Computed values

SnGe3O8 [C2]; HSE06@PBE; computed energy gap: 4.59 eV
Ru₄CoPtNi₂ [P4/mmm]; MACE-MPA-0 (machine-learned potential); c44: 174.7 GPa
YAlO3 [R32], at 2 GPa; PBEsol (remark: without LO-TO splitting); ω_max(Γ): 705 1/cm
Zn₅HgS₆ [P3m1]; Stillinger-Weber (force field); compression modulus: 78 GPa
ordered Sn₀.₅Ge₀.₅ [Pmma], +0.8% [100] uniaxial strain; PET-OMAD-S (machine-learned potential); cell volume per atom: 28.7 A^3/atom
Sr₂SiCO₆ [R32]; PBE; cell volume per atom: 15.8 A^3/atom
ordered AlAs₀.₇₅Sb₀.₂₅ [Cm]; PBEsol (remark: without LO-TO splitting); ω_max(Γ): 360 1/cm
MgSiP₂ [I-42d], lattice parameters set to MgSiAs₂ values; PBEsol; static dielectric constant ε0: 12.6
ordered Hf₀.₅Zr₀.₅N [P-6m2]; PBE (remark: doubtful); average electron speed at the Fermi level: 4.636 10⁵ m/s
CoCu₃Al₃ [R3m], +1.2% (0001) biaxial strain; MACE-MPA-0 (machine-learned potential); energy difference ΔE with respect to the unstrained lattice: 2.325 meV atom⁻¹; average in-plane normal stress (+ tensile, − compressive): 2.325 GPa
Au2AgSb [P-6m2]; SevenNet-l3i5 (machine-learned potential); c44: 7.79 GPa; ν (Hill average): 0.461; speed of sound (longitudinal, polycrystalline): 2.771 km s⁻¹; transverse wave speed cT in a polycrystalline solid: 0.745 km s⁻¹; elastic-constant Debye temperature TD: 92.88 K
Mg₂ZnO₃ [P-6m2], -1.2% [1-100] uniaxial strain; HSE06@PBE; computed energy gap: 3.56 eV
Au2InGaO4 [C2/m], -3% uniaxial strain along [001]; r2SCAN; maximum first-shell bond length around gallium: 2.047 Å; mean ε_trans: 0.848 %
ordered Hf₀.₈Zr₀.₂S₂, free-standing 2D crystal, uniaxially strained in-plane by +3%, normal to a shortest lattice vector; LDA; in-plane transverse strain: -0.472 %
PbSbAsO6 [P-31c], -1.2% biaxial strain in the (0001) plane; HSE06@PBE; computed smallest direct gap: 3.791 eV
rhombohedral BaTiO₃ [R3m], +1.2% (0001) biaxial strain; r²SCANh; computed energy gap: 3.82 eV [experiment: BaTiO3 (P4mm): band gap = 3.3 eV (n-type)]
IrSi [P2₁3]; PBE; density ρ: 13.51 g/cc; mean distance to the closest neighbouring atom: 2.481 Å; unit-cell edge length a: 4.767 Å; mean distance d_avg of the 13 nearest atoms from the Ir site: 2.746 Å [experiment: IrSi (Pnma): density = 13.1 g/cm³]
Gd2Y6Rh5B12 [C2/m]; PBE+U; unit-cell edge length a: 28.24 Å; lattice constant b: 3.637 Å; unit cell dimension c: 7.352 Å; conventional unit cell angle β: 104.5 deg
B2 CoAl [Pm-3m], at 5 GPa; BLYP; density of states N(E) averaged over approximately EF ± 0.2 eV: 0.450 states/eV per atom
HfPtS₄ [P2/m], -1.2% (100) biaxial strain; rev-vdW-DF2; maximum first-shell bond length around platinum: 2.447 Å; out-of-plane strain normal to (100): 1.068 %
Cs2Pb2Cl3IBr2 [Pmm2], +1% biaxial strain in the (001) plane; PET-MAD-S 1.6 (machine-learned potential); cell volume per atom: 41.3 A^3/atom
NbWO₄ [Cmmm]; LDA; maximum first-shell bond length around tungsten: 2.026 Å
Nb₃Sn [Pm-3m]; r2SCAN (remark: doubtful); average electron speed at the Fermi level: 3.043 10⁵ m/s
Cd₃In [Immm], -1.6% [100] uniaxial strain; PBE+D3(BJ); density of states N(E) averaged over approximately EF ± 0.2 eV: 0.324 states/eV per atom; average electron speed at the Fermi level: 12.39 10⁵ m/s; longitudinal stress in uniaxial tension (+) or compression (−): -1.613 GPa